Relaxed structures from a DFT study of Mg on In's site at the In core of the 30° Shockley partial in InP (F-43m)

They can include metastable forms and reference structures, such as a clean host or a free molecule. Learned potentials proposed many of the starting structures, and made any amorphous part.

The defect in the dipole's cell (In287MgP288, charge +3), relaxed in r2SCAN:
576
Lattice="22.3452 -20.4671 0.9988 21.172 20.4671 -0.9253 0 0 16.707" pbc="T T T"
P 13.006 9.78 -0.394
In 15.431 10.627 -0.278
In 29.91 10.645 -0.337
P 15.46 13.198 -0.27
P 17.895 6.389 -0.217
P 25.144 6.377 -0.171
In 20.311 7.229 -0.178
In 27.539 7.242 -0.228
P 20.283 9.785 -0.206
P 27.512 9.788 -0.246
In 22.695 10.631 -0.198
P 22.697 13.187 -0.172
In 17.887 14.039 -0.19
In 25.103 14.038 -0.202
P 22.81 2.968 -0.079
In 17.969 3.838 -0.139
In 25.204 3.826 -0.094
P 17.954 16.605 -0.114
P 25.127 16.592 -0.128
In 20.384 17.47 -0.082
In 15.864 0.443 0.046
P 13.525 -0.477 0.143
P 27.781 -0.454 0.105
P 20.553 -0.427 0.063
In 22.956 0.417 0.064
In 30.131 0.462 0.05
P 18.301 -3.824 0.211
P 25.575 -3.845 0.229
In 20.707 -2.979 0.185
In 13.551 -3.03 0.293
In 27.989 -3.009 0.278
P 30.521 -7.248 0.412
P 32.957 -3.773 0.41
In 11.177 -6.558 0.479
In 32.938 -6.369 0.507
P 11.227 -4.046 0.491
P 8.74 -7.284 0.618
In 6.346 -3.006 0.731
In 35.406 -3.014 0.784
P 6.387 -0.444 0.863
In 4.054 0.467 0.975
P 35.681 -0.433 1.072
P 42.913 -0.434 1.064
In 40.52 0.437 1.104
P 4.406 3 1.232
In 6.861 3.827 1.3
In 35.987 3.939 1.44
P 6.92 6.383 1.422
P 35.98 6.468 1.527
P 9.972 -0.636 1.628
In 33.529 0.683 1.62
In 9.359 7.19 1.624
P 11.894 2.919 1.721
P 33.563 3.166 1.704
In 31.139 7.306 1.73
P 31.134 9.842 1.743
In 11.793 10.646 1.677
P 14.245 6.379 1.773
P 16.652 9.788 1.82
In 26.307 10.636 1.85
In 14.304 3.822 1.853
In 28.789 3.864 1.92
P 21.525 6.379 1.92
P 28.758 6.409 1.86
In 16.667 7.227 1.859
In 23.931 7.23 1.915
P 23.903 9.783 1.89
In 19.072 10.631 1.879
P 19.09 13.192 1.9
P 26.304 13.188 1.873
In 21.507 14.044 1.923
P 19.187 2.978 1.972
P 26.419 2.971 2.004
In 21.595 3.826 1.998
P 21.563 16.603 2
In 23.977 17.469 1.984
In 12.243 0.409 2.145
In 21.944 -16.613 2.221
P 16.958 -0.422 2.196
P 24.183 -0.443 2.165
P 31.387 -0.435 2.197
In 19.358 0.43 2.156
In 26.567 0.423 2.168
P 19.525 -17.477 2.254
P 22.006 -14.057 2.32
In 24.426 -13.209 2.334
In 21.997 -6.388 2.347
P 21.932 -3.834 2.279
In 17.107 -2.974 2.305
In 24.341 -2.996 2.299
In 17.222 -13.166 2.371
P 17.206 -10.621 2.414
P 24.446 -10.65 2.372
In 19.618 -9.78 2.369
In 26.867 -9.813 2.424
P 19.586 -7.229 2.358
P 26.859 -7.248 2.401
In 14.755 -6.392 2.443
P 14.712 -3.84 2.408
P 29.247 -3.839 2.396
In 29.28 -6.412 2.481
In 9.961 -3.099 2.472
In 31.672 -3.005 2.458
P 31.725 -10.699 2.574
In 12.376 -9.798 2.56
P 12.358 -7.256 2.605
P 34.159 -7.238 2.619
In 7.533 -6.434 2.713
In 36.592 -6.421 2.81
P 7.558 -3.885 2.769
In 7.819 0.428 2.796
P 36.643 -3.842 2.876
In 39.093 -3.013 2.974
P 2.958 -0.438 3.079
In 0.572 0.438 3.118
P 39.288 -0.447 3.174
In 36.941 0.489 3.189
P 8.135 2.926 3.373
P 37.108 3.022 3.518
In 34.785 7.289 3.639
In 10.594 3.717 3.748
P 10.584 6.302 3.735
In 32.322 3.966 3.812
P 32.366 6.486 3.804
In 13.001 7.2 3.844
P 13.006 9.777 3.784
In 29.922 10.67 3.839
In 27.543 7.254 3.95
P 27.523 9.802 3.932
In 15.429 10.626 3.899
P 15.455 13.197 3.907
P 15.529 2.971 3.98
P 29.996 3.008 4.024
In 17.953 3.819 4.043
P 17.888 6.377 3.96
P 25.149 6.385 4.006
In 20.304 7.226 4
P 20.284 9.784 3.97
In 22.697 10.637 3.979
P 22.712 13.196 4.003
In 17.883 14.035 3.987
In 25.122 14.056 3.974
P 25.186 16.616 4.047
P 22.819 2.972 4.097
In 25.209 3.834 4.083
P 17.941 16.6 4.062
In 20.369 17.461 4.095
P 20.594 -0.434 4.237
In 15.666 0.427 4.245
In 22.984 0.423 4.243
P 23.127 -17.474 4.307
In 25.554 -16.614 4.325
P 27.792 -0.454 4.276
In 30.139 0.477 4.256
In 18.357 -16.594 4.354
P 25.626 -14.058 4.427
In 20.812 -13.192 4.414
P 23.212 -7.237 4.443
In 18.381 -6.386 4.45
P 18.323 -3.834 4.387
P 25.574 -3.844 4.405
In 20.723 -2.985 4.363
P 13.226 -0.432 4.37
P 18.395 -14.042 4.451
In 28.053 -13.22 4.501
P 28.086 -10.656 4.524
P 20.817 -10.637 4.456
In 16.007 -9.785 4.515
In 23.234 -9.795 4.457
P 15.977 -7.239 4.514
In 25.63 -6.405 4.477
In 13.477 -2.981 4.474
In 27.99 -3.012 4.46
P 13.603 -10.646 4.61
In 30.513 -9.823 4.642
P 30.522 -7.244 4.589
P 32.967 -3.776 4.598
In 32.943 -6.376 4.686
In 11.113 -6.347 4.666
P 11.058 -3.761 4.684
P 8.734 -7.25 4.796
In 6.432 -2.999 4.899
In 35.418 -3.019 4.965
P 6.726 -0.44 4.988
In 4.281 0.427 5.118
P 42.862 -0.443 5.246
P 35.693 -0.437 5.264
In 40.487 0.443 5.286
P 4.441 2.98 5.397
In 6.884 3.81 5.457
In 35.99 3.95 5.637
P 6.931 6.373 5.585
P 35.982 6.476 5.721
In 33.548 0.681 5.835
In 9.363 7.191 5.793
P 11.844 2.885 5.928
P 33.569 3.164 5.897
In 31.141 7.3 5.906
P 31.135 9.836 5.912
In 11.794 10.647 5.854
In 14.276 3.792 6.042
P 14.232 6.357 5.955
P 28.759 6.409 6.036
In 16.656 7.215 6.035
P 16.648 9.779 5.996
In 26.303 10.632 6.026
P 19.192 2.978 6.145
In 28.785 3.866 6.112
P 21.525 6.38 6.095
In 23.93 7.229 6.091
P 23.9 9.782 6.066
In 19.069 10.627 6.054
P 19.09 13.189 6.074
P 26.297 13.182 6.055
In 21.508 14.044 6.095
In 23.981 17.478 6.142
P 26.418 2.968 6.182
In 21.598 3.827 6.172
P 21.567 16.605 6.168
P 16.975 -0.432 6.294
In 19.368 0.429 6.294
P 19.517 -17.474 6.432
In 21.937 -16.607 6.401
P 24.19 -0.441 6.351
P 31.398 -0.434 6.383
In 26.578 0.421 6.351
P 22.001 -14.053 6.497
In 24.42 -13.199 6.512
P 24.444 -10.642 6.548
P 19.586 -7.227 6.543
In 21.999 -6.388 6.528
P 14.712 -3.85 6.533
P 21.935 -3.833 6.465
In 17.104 -2.983 6.461
In 24.345 -2.995 6.48
In 17.226 -13.163 6.555
P 17.207 -10.619 6.601
In 19.62 -9.779 6.55
In 26.867 -9.809 6.604
P 26.86 -7.245 6.578
In 14.76 -6.401 6.6
P 29.248 -3.839 6.575
In 31.672 -3.01 6.645
In 12.107 0.403 6.565
P 31.726 -10.697 6.748
In 12.376 -9.808 6.691
P 12.361 -7.267 6.691
In 29.282 -6.413 6.661
P 34.16 -7.237 6.8
In 7.526 -6.446 6.904
In 9.927 -3.097 6.912
In 36.593 -6.421 6.99
P 7.527 -3.902 6.991
P 36.646 -3.843 7.059
In 39.096 -3.015 7.157
P 2.985 -0.426 7.17
In 0.592 0.44 7.242
In 7.678 0.444 7.221
P 39.291 -0.45 7.365
In 36.946 0.486 7.396
P 8.09 2.962 7.574
P 9.932 -0.626 7.737
P 37.111 3.019 7.704
In 34.777 7.323 7.827
In 10.561 3.737 7.944
P 10.575 6.316 7.913
In 32.328 3.971 8.013
P 32.366 6.493 7.984
In 12.997 7.204 8.021
P 13.006 9.78 7.961
In 29.909 10.644 8.015
P 17.895 6.39 8.136
In 27.537 7.241 8.13
P 20.282 9.786 8.147
P 27.512 9.788 8.108
In 15.431 10.626 8.075
P 15.46 13.196 8.084
P 15.558 2.976 8.153
P 30.001 3.009 8.206
In 17.969 3.838 8.214
P 25.142 6.377 8.183
In 20.31 7.23 8.177
In 22.694 10.632 8.157
P 22.697 13.188 8.181
In 17.888 14.038 8.164
In 25.102 14.039 8.152
P 17.956 16.603 8.24
P 25.126 16.593 8.225
P 22.811 2.968 8.274
In 25.204 3.827 8.263
In 20.386 17.47 8.27
P 20.555 -0.427 8.416
In 15.862 0.443 8.4
In 22.958 0.418 8.42
P 23.135 -17.474 8.475
In 18.359 -16.594 8.538
In 25.564 -16.616 8.484
In 20.707 -2.979 8.538
P 13.524 -0.478 8.497
P 27.806 -0.454 8.454
In 30.153 0.479 8.456
P 25.63 -14.059 8.592
P 18.398 -14.044 8.631
In 20.813 -13.192 8.595
P 20.821 -10.638 8.634
In 23.236 -9.795 8.637
P 23.217 -7.238 8.62
In 18.369 -6.378 8.628
P 18.301 -3.824 8.565
P 25.58 -3.842 8.583
In 13.55 -3.031 8.646
In 27.996 -3.011 8.644
In 28.06 -13.231 8.668
P 28.088 -10.664 8.699
In 15.994 -9.773 8.694
P 15.959 -7.223 8.695
In 25.633 -6.403 8.656
P 13.578 -10.603 8.79
In 30.514 -9.827 8.819
P 30.522 -7.246 8.768
In 11.177 -6.559 8.832
P 11.227 -4.047 8.844
P 32.966 -3.776 8.78
In 32.942 -6.376 8.867
P 8.739 -7.284 8.97
In 6.345 -3.006 9.084
In 35.418 -3.016 9.148
P 6.387 -0.444 9.216
In 4.053 0.468 9.328
P 42.924 -0.435 9.412
P 35.693 -0.439 9.453
In 40.537 0.44 9.457
P 4.405 3.001 9.584
In 6.86 3.827 9.653
In 35.99 3.942 9.825
P 6.92 6.383 9.775
P 35.982 6.472 9.891
P 9.971 -0.636 9.981
In 9.359 7.19 9.978
In 11.792 10.647 10.032
In 33.56 0.684 10.056
P 11.893 2.919 10.074
P 33.568 3.169 10.093
P 14.245 6.379 10.127
In 31.138 7.306 10.087
P 31.134 9.841 10.091
In 14.303 3.822 10.207
P 28.76 6.405 10.213
In 16.667 7.227 10.213
P 16.651 9.788 10.174
P 23.902 9.783 10.243
In 19.072 10.631 10.233
In 26.306 10.636 10.204
P 26.303 13.188 10.227
P 19.187 2.978 10.325
In 28.792 3.859 10.303
P 21.525 6.38 10.274
In 23.931 7.23 10.27
P 19.089 13.192 10.255
In 21.506 14.045 10.277
In 23.976 17.47 10.338
P 26.421 2.968 10.357
In 21.595 3.826 10.352
P 21.562 16.604 10.354
P 16.957 -0.422 10.549
P 24.194 -0.441 10.515
In 12.242 0.409 10.498
In 19.358 0.43 10.509
In 26.583 0.421 10.527
P 19.526 -17.474 10.611
In 21.945 -16.611 10.575
P 21.933 -3.833 10.632
P 31.401 -0.431 10.581
P 22.007 -14.056 10.673
In 17.223 -13.164 10.732
In 24.427 -13.208 10.687
P 24.447 -10.648 10.726
In 19.619 -9.779 10.723
P 19.587 -7.227 10.712
In 21.998 -6.387 10.701
In 17.106 -2.974 10.658
In 24.343 -2.995 10.654
P 17.207 -10.62 10.769
In 26.868 -9.811 10.779
P 26.861 -7.246 10.755
In 14.755 -6.392 10.797
In 29.282 -6.41 10.84
P 14.712 -3.84 10.761
P 29.253 -3.836 10.757
In 9.961 -3.099 10.826
In 31.682 -3.006 10.836
P 31.725 -10.699 10.927
In 12.376 -9.799 10.914
P 12.358 -7.256 10.957
P 34.159 -7.238 10.979
In 7.532 -6.434 11.066
P 7.557 -3.884 11.123
In 7.817 0.428 11.15
In 36.593 -6.422 11.165
P 36.649 -3.85 11.235
In 39.095 -3.011 11.328
P 2.959 -0.438 11.432
P 39.317 -0.449 11.518
In 0.574 0.438 11.473
In 36.968 0.471 11.591
P 8.134 2.926 11.727
P 37.112 3.017 11.891
In 34.779 7.293 12.004
In 10.593 3.717 12.102
P 10.584 6.301 12.088
P 13.005 9.777 12.138
In 32.341 3.97 12.234
P 32.36 6.493 12.156
In 13 7.2 12.198
In 29.922 10.67 12.191
P 15.529 2.971 12.333
P 17.888 6.377 12.314
In 27.545 7.252 12.305
P 20.284 9.784 12.324
P 27.524 9.801 12.284
In 15.429 10.626 12.254
In 22.697 10.637 12.333
P 15.455 13.195 12.263
In 17.881 14.036 12.342
In 25.121 14.056 12.328
P 22.819 2.971 12.449
P 30.008 2.993 12.385
In 17.953 3.82 12.396
In 25.211 3.832 12.438
P 25.151 6.383 12.358
In 20.304 7.226 12.354
P 22.712 13.197 12.357
P 17.939 16.6 12.419
P 25.185 16.616 12.401
In 20.367 17.461 12.45
P 20.596 -0.433 12.587
P 27.804 -0.45 12.63
In 15.666 0.427 12.599
In 22.986 0.422 12.592
P 23.128 -17.474 12.661
In 18.351 -16.594 12.714
In 25.554 -16.614 12.678
P 18.323 -3.833 12.739
In 20.724 -2.985 12.715
P 13.226 -0.432 12.723
In 30.171 0.455 12.69
P 25.626 -14.058 12.78
P 18.4 -14.042 12.807
In 20.814 -13.191 12.768
P 20.818 -10.636 12.809
In 23.234 -9.794 12.81
P 23.212 -7.237 12.796
In 18.382 -6.385 12.803
In 25.63 -6.405 12.831
P 25.573 -3.844 12.758
In 13.478 -2.981 12.827
In 27.987 -3.006 12.819
In 28.053 -13.219 12.854
P 28.086 -10.656 12.878
In 16.007 -9.783 12.87
P 15.978 -7.237 12.867
P 30.526 -7.243 12.944
P 13.604 -10.641 12.965
In 30.514 -9.822 12.996
In 32.943 -6.359 13.044
In 11.113 -6.347 13.019
P 11.058 -3.76 13.037
P 32.981 -3.765 12.965
P 8.734 -7.25 13.148
In 6.432 -3 13.253
In 35.443 -2.97 13.319
P 6.724 -0.44 13.343
In 4.279 0.426 13.474
P 35.666 -0.421 13.581
P 42.868 -0.445 13.601
In 40.492 0.436 13.644
P 4.441 2.98 13.751
In 6.883 3.81 13.811
P 6.93 6.373 13.938
In 35.945 3.951 14
P 35.988 6.481 14.076
In 9.363 7.191 14.146
Mg 33.558 0.668 14.193
In 11.793 10.649 14.207
P 11.844 2.885 14.281
P 33.574 3.114 14.253
P 14.232 6.356 14.308
In 31.141 7.307 14.259
P 31.134 9.843 14.266
In 14.276 3.791 14.396
P 21.527 6.379 14.448
P 28.761 6.406 14.388
In 16.657 7.215 14.389
In 23.932 7.228 14.444
P 16.648 9.779 14.35
P 23.901 9.781 14.419
In 19.069 10.627 14.408
In 26.305 10.632 14.378
P 19.09 13.19 14.429
P 26.297 13.182 14.408
In 21.507 14.044 14.449
P 19.193 2.978 14.498
P 26.42 2.968 14.535
In 21.598 3.826 14.524
In 28.792 3.859 14.465
P 21.566 16.604 14.523
In 23.98 17.478 14.497
P 16.976 -0.432 14.646
In 19.369 0.429 14.645
P 24.185 -0.442 14.701
In 26.573 0.418 14.698
P 19.52 -17.478 14.787
In 21.935 -16.609 14.755
P 21.933 -3.833 14.817
In 17.105 -2.982 14.814
In 24.342 -2.996 14.832
P 31.44 -0.417 14.774
P 22.002 -14.055 14.851
In 17.226 -13.16 14.908
In 24.419 -13.201 14.866
P 24.442 -10.645 14.902
In 19.621 -9.777 14.904
P 19.586 -7.225 14.896
P 26.856 -7.25 14.931
In 21.998 -6.388 14.882
P 29.241 -3.85 14.926
P 14.713 -3.849 14.887
In 12.107 0.403 14.919
P 17.209 -10.616 14.954
In 12.376 -9.804 15.045
In 26.865 -9.812 14.957
P 12.361 -7.263 15.045
In 14.761 -6.399 14.953
In 29.277 -6.416 15.012
In 31.647 -2.963 14.985
P 31.726 -10.698 15.101
P 34.159 -7.237 15.152
In 7.527 -6.447 15.258
In 36.59 -6.416 15.343
P 7.528 -3.903 15.344
In 9.927 -3.097 15.266
P 36.646 -3.844 15.413
In 39.091 -3.009 15.512
P 2.983 -0.426 15.527
In 0.589 0.438 15.601
In 7.678 0.444 15.575
P 39.285 -0.447 15.72
In 36.922 0.463 15.676
P 8.09 2.962 15.928
P 37.11 3.001 16.042
P 9.932 -0.626 16.091
In 34.77 7.325 16.171
In 10.561 3.737 16.298
In 32.345 3.974 16.301
P 10.575 6.316 16.267
P 32.36 6.5 16.339
In 12.997 7.204 16.374
P 15.559 2.976 16.507
P 30.012 3.007 16.556
P 23.135 -17.476 16.829
In 25.563 -16.617 16.838
In 18.347 -16.601 16.886
P 25.629 -14.061 16.946
In 20.812 -13.195 16.947
P 18.398 -14.049 16.982
In 28.06 -13.232 17.022
P 20.82 -10.641 16.987
In 15.993 -9.771 17.046
In 23.235 -9.797 16.99
P 15.96 -7.222 17.049
P 23.214 -7.24 16.974
In 18.369 -6.377 16.981
In 25.63 -6.405 17.008
P 28.087 -10.665 17.052
P 13.578 -10.6 17.144
In 30.513 -9.828 17.172
